In<sub>2</sub>MnMo<sub>3</sub>C<sub>2</sub> (space group #156)
functional: r2SCAN
density of states within about 0.2 eV of the Fermi level: 0.492 states/eV per atom
spin polarisation near the Fermi level: 2.77 %
largest spin moment on one atom: 3.081 μB

Al<sub>5</sub>Co<sub>2</sub> (space group #194)
functional: r2SCAN
lattice constant a: 7.606 Å
lattice constant c: 7.511 Å
density: 4.462 g/cm³
mean distance to the nearest neighbour: 2.366 Å
shortest distance from Al to its first shell of neighbours: 2.322 Å
longest distance from Al to its first shell of neighbours: 3.076 Å
lab value: a = 7.656, c = 7.593 Å (D8_11), density = 4.329 g/cm³ (X-ray)